Calculated properties

- monoclinic As1 Bi1 Cu2 Sb2 Sn2 (C2, #5): HSE06 density of electronic states g(E) within roughly 0.2 eV on either side of the Fermi level 0.057 states/eV per atom